The reaction [C3H4F3S]* + HfCl4 → Cl* + [C3H4F3S]HfCl3 at a full inhibitor layer of CF3C2H4SH (bound by CF3C2H4SH + OH* → C3H4SF3* + H2O; 3.3 per nm²), less one molecule per cell, on amorphous HfO₂ surface bearing 6.7 OH groups per nm² (simulation cell cross-section 1.19 nm²) was studied in ωB97M-V//r²SCAN+rVV10 (remark: not checked against measurements; one patch of a glass that a learned potential made), where its overall reaction energy, separated reactants to separated products equals 0.72 eV. Within transition-state theory on optB88-vdW//r²SCAN+rVV10, the reaction Ru(tmm)(CO)3 → Ru(tmm)(CO)2* + CO* (Ru(tmm)(CO)3 = tricarbonyl(trimethylenemethane)ruthenium) at a full inhibitor layer of phenol (bound by phenol → C6H5O* + ½ H2; 2.5 per nm²), less one molecule per cell, on Ru(0001) (clean surface) (cell footprint 1.57 nm², gas pressure set to 10 Pa) (remark: not checked against measurements; the product can fall back, so it assumes a further step that takes 1 s; with estimated vibrations) is found to have a log10 of net reaction events per site per second at 150 °C, disregarding competing reactions of -1.8, a log10 of net reaction events per site per second at 250 °C, disregarding competing reactions of -1.5 and a log10 of net reaction events per site per second at 350 °C, disregarding competing reactions of -1.2. Within transition-state theory on ωB97M-V//r²SCAN+rVV10, the reaction MoO2(acac)* + H2 → MoHO2* + Hacac on amorphous TiO2 with 4.1 OH per nm², carrying the product of O-H* + MoO2(acac)2 → O-MoO2(acac)* + Hacac (1.46 nm² cell, gas at 10 Pa) (remark: not checked against measurements; a higher saddle may lie on the way; one patch of a glass that a learned potential made; the precursor's own reaction is doubtful) is found to have a log10 of net reaction events per site per second at 150 °C, disregarding competing reactions of -16.7, a log10 of net reaction events per site per second at 250 °C, disregarding competing reactions of -12.9, a log10 of net reaction events per site per second at 350 °C, disregarding competing reactions of -10.3 and a log10 of net reaction events per site per second at 450 °C, disregarding competing reactions of -8.5. The reaction N-[C6H12BO2]* + HfCl4 → N-HfCl3* + [C6H12BO2]Cl at a full inhibitor layer of pinacolborane (bound by HBpin + H* → BC6H12O2* + H2; 1.7 per nm²), less one molecule per cell, on a-Si₃N₄ with 4.3 NH₂/nm² and 4.3 NH/nm² (cell footprint 1.16 nm², gas pressure set to 10 Pa) was studied in transition-state theory on HSE06-D3(BJ)//r²SCAN+rVV10 (remark: not checked against measurements; its edge-sharing tetrahedra may be unusually reactive; one patch of a glass that a learned potential made; the slab has a lower form; with estimated vibrations), where its log10 of net reaction events per site per second at 150 °C, disregarding competing reactions equals -15.7, its log10 of net reaction events per site per second at 250 °C, disregarding competing reactions equals -10.2 and its log10 of net reaction events per site per second at 350 °C, disregarding competing reactions equals -6.4. Within transition-state theory on rev-vdW-DF2//r²SCAN+rVV10, the reaction RuCpEt(CO)2 → Ru(C5H5)(CO)2* + Et* (RuCpEt(CO)2 = dicarbonyl(cyclopentadienyl)(ethyl)ruthenium) on Co(0001) (clean surface) (cell footprint 0.84 nm², gas pressure set to 10 Pa) (remark: this method missed its lab check on sticking probabilities; a lower path may exist; a structure isn't fully relaxed; with estimated vibrations) is found to have a log10 of the rate constant from the adsorbed state in s⁻¹ at 250 °C of 8.1. Within transition-state theory on rev-vdW-DF2//r²SCAN+rVV10, the reaction [C8H17S]* + Ru(EtCp)2 → EtCp* + [C8H17S]Ru(EtCp) (Ru(EtCp)2 = bis(ethylcyclopentadienyl)ruthenium) at a full inhibitor layer of 1-octanethiol (bound by OctSH → C8H17S* + ½ H2; 5.6 per nm²), less one molecule per cell, on bare TiN(100) slab (cell footprint 1.78 nm², gas pressure set to 10 Pa) (remark: not checked against measurements; from a constrained structure, not a true saddle; the reference layer relaxed to a lower form; with estimated vibrations) is found to have a log10 of the rate constant from the adsorbed state in s⁻¹ at 250 °C of -64.8. Tetrakis(dimethylamido)hafnium adsorbed on a full inhibitor layer of aniline (bound by aniline → C6H6N* + ½ H2; 3.7 per nm²) on Cu(110) (clean surface) (simulation cell cross-section 1.08 nm²) was studied in rev-vdW-DF2//r²SCAN+rVV10 (remark: not checked against measurements), where its E_ads of the molecule (negative = bound) equals -0.66 eV. Bis(ethylcyclopentadienyl)ruthenium adsorbed on a full inhibitor layer of ethanol (bound by EtOH + OH* → C2H5O* + H2O; 3.4 per nm²), less one molecule per cell, on amorphous MoO₃ with 4.1 OH/nm² (model of the native oxide on Mo) (simulation cell cross-section 1.46 nm²) was studied in transition-state theory on rev-vdW-DF2//r²SCAN+rVV10 (remark: not checked against measurements; one patch of a glass that a learned potential made; the adsorbed precursor is ionized, so this holds only at about one per cell; with estimated vibrations), where its Arrhenius activation energy of molecular desorption at 250 °C equals 0.65 eV, its log10(k_des/s⁻¹) for molecular desorption at 150 °C equals 10.5, its log10(k_des/s⁻¹) for molecular desorption at 250 °C equals 12.0 and its log10(k_des/s⁻¹) for molecular desorption at 350 °C equals 13.0. Within transition-state theory on optB88-vdW//r²SCAN+rVV10 (no better than guessing on published processes), the initial uptake of dichlorobis(cyclopentadienyl)hafnium with no inhibitor on disordered RuO₂ layer with 3.8 OH per nm² on Ru(0001), modelling ruthenium's native oxide, vs. non-crystalline SiO₂ with 4.1 OH per nm² (P_prec = 10 Pa) (remark: r2SCAN+rVV10 missed its lab check on sticking probabilities; first steps on ideal surfaces, not a film's selectivity; one patch of a glass that a learned potential made; the reference surface relaxed to a lower form; the slab has a lower form; this approach missed its lab check on selectivity; uptake on SiO2 may be too low) is found to have a decades of uptake selectivity, oxidised Ru over SiO₂, at 250 °C of 2.2 and a decades of uptake selectivity, oxidised Ru over SiO₂, at 350 °C of 2.9. The reaction O-H* + Co(iPr-amd)2 → O-Co(iPr-amd)* + HiPr-amd (Co(iPr-amd)2 = bis(N,N'-diisopropylacetamidinato)cobalt) at a full inhibitor layer of (dimethylamino)trimethylsilane (bound by SiMe3(NMe2) + H* → SiC3H9* + C2H7N; 2.8 per nm²) on amorphous SiO₂ surface bearing 4.1 OH groups per nm² (simulation cell cross-section 1.45 nm²) was studied in optB88-vdW//r²SCAN+rVV10 (remark: not checked against measurements; one patch of a glass that a learned potential made; the slab has a lower form), where its overall reaction energy, separated reactants to separated products equals 0.68 eV. Within transition-state theory on rev-vdW-DF2//r²SCAN+rVV10, the reaction C5H13O3Si* + H* → C5H14O3Si at a full inhibitor layer of trimethoxy(propyl)silane (bound by Si(nPr)(OMe)3 + H* → SiC5H13O2* + CH4O; 2.0 per nm²) on amorphous WO3 with 4.1 OH per nm² (a model of tungsten's native oxide) (1.46 nm² cell) (remark: r2SCAN+rVV10 missed its lab check on layers' densities and losses; one patch of a glass that a learned potential made; other bonds change too; the reference surface relaxed to a lower form) is found to have an E_A (Arrhenius) for volatile product desorption at 250 °C of 1.51 eV and a decadic logarithm of the rate constant for release of the gaseous product from the surface in s⁻¹ at 250 °C of 5.9. The reaction Mo(PhEt)(PhEt·H)* + H2 → Mo(PhEt·H)(H2)* + PhEt on Mo(PhEt)2-exposed amorphous Al₂O₃ (7.2 OH·nm⁻²) carrying O-Mo(PhEt)(PhEt·H)* from reaction with O-H* (cell footprint 2.22 nm², gas pressure set to 10 Pa) was studied in transition-state theory on r²SCAN+rVV10 (remark: not checked against measurements; a lower path may exist; one patch of a glass that a learned potential made; the slab has a lower form; with estimated vibrations), where its log₁₀ of the Arrhenius prefactor for the surface reaction starting from the adsorbed state, in s⁻¹, at 250 °C equals 11.4 and its log10 of the rate constant from the adsorbed state in s⁻¹ at 250 °C equals -0.4. Within transition-state theory on HSE06-D3(BJ)//r²SCAN+rVV10, the reaction O-H* + Ru(dmbd)(CO)3 → O-Ru(CO)3(dmbd·H)* (Ru(dmbd)(CO)3 = tricarbonyl(2,3-dimethylbutadiene)ruthenium) on hydroxylated rutile SnO₂(110), with 4.7 terminal OH and 4.7 bridging OH per nm² (cell footprint 1.29 nm², gas pressure set to 10 Pa) (remark: r2SCAN+rVV10 missed its lab check on sticking probabilities; other bonds change too; sensitive to the slab's thickness; the saddle may be that of another motion; with estimated vibrations) is found to have an Arrhenius activation energy of the surface reaction starting from the adsorbed state at 250 °C of 1.24 eV, a log10 of the rate constant from the adsorbed state in s⁻¹ at 250 °C of -0.1, a log10 k_r (reverse reaction, k_r in s⁻¹) at 250 °C of 4.5 and a log10 of the forward rate per site in s⁻¹ at 250 °C, ignoring the reverse reaction of -7.8. Within transition-state theory on optB88-vdW//r²SCAN+rVV10 (no better than guessing on published processes), the initial uptake of tetrakis(dimethylamido)hafnium with no inhibitor on Si0.5Ge0.5(100), with OH on each dimer's Si and H on its Ge, on alternate sides of the row versus amorphous HfO2 with 6.7 OH per nm² (precursor at 10 Pa) (remark: r2SCAN+rVV10 missed its lab check on sticking probabilities; first steps on ideal surfaces, not a film's selectivity; one patch of a glass that a learned potential made; this approach missed its lab check on selectivity; uptake on hydroxylated SiGe may be too high) is found to have a lg of the hydroxylated SiGe/HfO₂ uptake rate ratio at 150 °C of 0.0, a lg of the hydroxylated SiGe/HfO₂ uptake rate ratio at 250 °C of 0.0 and a lg of the hydroxylated SiGe/HfO₂ uptake rate ratio at 350 °C of 0.0. Within rev-vdW-DF2//r²SCAN+rVV10, the reaction O-H* + Ru(EtCp)2 → O-Ru(EtCp)* + EtCpH (Ru(EtCp)2 = bis(ethylcyclopentadienyl)ruthenium) at a full inhibitor layer of acetylacetone (enol) (bound by Hacac + OH* → C5H7O2* + H2O; 2.5 per nm²) on OH-terminated disordered RuO₂ layer on Ru(0001) at 3.8 OH/nm², modelling native ruthenium oxide (simulation cell cross-section 1.57 nm²) (remark: not checked against measurements; its electronic state is in doubt; one patch of a glass that a learned potential made) is found to have a ΔE_TS (vs. separated reactants) of 2.48 eV, a surface reaction barrier starting from the adsorbed state of 3.61 eV, a shift of the transition-state energy by the inhibitor, inhibited less uninhibited surface, each at its best site of 2.02 eV, a ΔE, separated reactants → adsorbed products of 1.99 eV and an overall reaction energy, separated reactants to separated products of 1.39 eV. Within optB88-vdW//r²SCAN+rVV10, the reaction MoF6 → MoF5* + F* on bare NiAl(110) slab (simulation cell cross-section 0.92 nm²) (remark: r2SCAN+rVV10 missed its lab check on barriers; a higher saddle may lie on the way; a lower path may exist; other bonds change too; the adsorbed molecule has a nearly broken bond) is found to have a surface reaction barrier starting from the adsorbed state of 0.03 eV. Within transition-state theory on optB88-vdW//r²SCAN+rVV10, the reaction Si-H* + HfCl4 → Si-HfCl3* + HCl on (110)-oriented silicon terminated with one hydrogen per topmost surface atom (cell footprint 1.25 nm², gas pressure set to 10 Pa) (remark: r2SCAN+rVV10 missed its lab check on sticking probabilities; with estimated vibrations) is found to have a log10 of the rate constant from the adsorbed state in s⁻¹ at 250 °C of -8.5. Within optB88-vdW//r²SCAN+rVV10, MoCl5 adsorbed on a full inhibitor layer of aniline (bound by aniline → C6H6N* + H*; 3.6 per nm²), less one molecule per cell, on bare CoSi2(111), ending in a Si-Co-Si trilayer (1.10 nm² cell) (remark: not checked against measurements; includes a rearrangement of the surface) is found to have an E_ads of the molecule (negative = bound) of -2.04 eV. Within transition-state theory on optB88-vdW//r²SCAN+rVV10, the reaction WOCl4 → WOCl4* (between the inhibitors) at a full inhibitor layer of butanethiol (bound by BuSH → C4H9S* + ½ H2; 6.1 per nm²), less one molecule per cell, on W(110) (clean surface) (cell footprint 1.48 nm², gas pressure set to 10 Pa) (remark: not checked against measurements; a lower path may exist; from a constrained structure, not a true saddle; its electronic state is in doubt; the inhibitors move aside, over an unknown barrier; the reference layer relaxed to a lower form; the top may be a constrained point on the way into the layer; with estimated vibrations) is found to have a log10 k_r (reverse reaction, k_r in s⁻¹) at 400 °C of 5.5 and a base-10 logarithm of the reactive sticking coefficient, 400 °C of -0.5. Within transition-state theory on r²SCAN+rVV10, the reaction [C4H9S]* + Al(iBu)3 → iBu* + [C4H9S]Al(iBu)2 (Al(iBu)3 = triisobutylaluminium) at a full inhibitor layer of butanethiol (bound by BuSH → C4H9S* + ½ H2; 5.9 per nm²), less one molecule per cell, on bare Mo(110) (1.54 nm² cell, gas at 10 Pa) (remark: not checked against measurements; a structure isn't fully relaxed; from a constrained structure, not a true saddle; the final products' energy is unknown; with estimated vibrations) is found to have a log10 of net reaction events per site per second at 150 °C, disregarding competing reactions of -44.1, a log10 of net reaction events per site per second at 250 °C, disregarding competing reactions of -36.4 and a log10 of net reaction events per site per second at 350 °C, disregarding competing reactions of -31.1. Within HSE06-D3(BJ)//r²SCAN+rVV10, the reaction O-H* + Ru(PhEt)(Et-chd) → O-Ru(Et-chd)(PhEt·H)* (Ru(PhEt)(Et-chd) = (1-ethyl-1,4-cyclohexadiene)(ethylbenzene)ruthenium) on (0001)-oriented 4H-SiC whose topmost Si atoms each carry one OH (simulation cell cross-section 0.98 nm²) (remark: not checked against measurements; on the hexagonally stacked one of this polytype's two terraces) is found to have a ΔE, separated reactants → adsorbed products of 0.80 eV. The reaction [C6H5N]H* + MoCl5 → [C6H5N]MoCl4* + HCl at a full inhibitor layer of aniline (bound by aniline + OH* → C6H6N* + H2O; 4.9 per nm²) on OH-terminated wurtzite ZnO(0001) with a bridging hydroxyl density of 5.6 nm⁻² (simulation cell cross-section 1.44 nm²) was studied in rev-vdW-DF2//r²SCAN+rVV10 (remark: not checked against measurements; from a constrained structure, not a true saddle; the adsorbed precursor is ionized, so this holds only at about one per cell; the polar slab has an unscreened field), where its surface reaction barrier starting from the adsorbed state equals 4.45 eV. Within transition-state theory on r²SCAN+rVV10, the reaction HfCp(NMe2)3 → Hf(C5H5)(NMe2)2* + NMe2* (HfCp(NMe2)3 = (cyclopentadienyl)tris(dimethylamido)hafnium) on pristine W-terminated WC(0001) surface (cell footprint 0.88 nm², gas pressure set to 10 Pa) (remark: this method missed its lab check on sticking probabilities; crowded by its periodic images; the product can fall back, so it assumes a further step that takes 1 s; with estimated vibrations) is found to have a log10 of net reaction events per site per second at 150 °C, disregarding competing reactions of -7.2, a log10 of net reaction events per site per second at 250 °C, disregarding competing reactions of -5.9, a log10 of net reaction events per site per second at 350 °C, disregarding competing reactions of -5.1 and a log10 of net reaction events per site per second at 450 °C, disregarding competing reactions of -4.5. Within transition-state theory on rev-vdW-DF2//r²SCAN+rVV10, the reaction MoO2Cl2 → MoOCl2* + O* at a full inhibitor layer of aniline (bound by aniline → C6H6N* + ½ H2; 3.9 per nm²) on bare cubic TaN(100), distorted (1.54 nm² cell, gas at 10 Pa) (remark: not checked against measurements; from a constrained structure, not a true saddle; its electronic state is in doubt; other bonds change too; the adsorbed precursor is ionized, so this holds only at about one per cell; the ideal slab's distortion is peculiar to this cell; with estimated vibrations) is found to have an Arrhenius activation energy of the surface reaction starting from the adsorbed state at 400 °C of 0.39 eV and a log10 of the rate constant from the adsorbed state in s⁻¹ at 400 °C of 6.9.